Simulation summary

r2SCAN gives rhombohedral scandium gallium oxide (ScGaO) (space group R-3, No. 148) a crystal density of 5.12 g/cc, a decomposition energy (negative if stable) of 83 meV atom⁻¹, a cohesive energy E<sub>c</sub> of 5.52 eV/atom and a DOS(E<sub>F</sub>) of 0.12 per eV per atom.

r²SCAN+U gives monoclinic copper zinc vanadium oxide (CuZnV<sub>2</sub>O<sub>6</sub>) (space group C2/c, No. 15) (remark: the magnetic order is undecided) a largest local moment of 1.50 Bohr magnetons, a saturation magnetic polarisation J<sub>s</sub> of 0.10 T and a ferromagnetic stabilization energy relative to the lowest competing magnetic order of 0.0 meV per magnetic atom.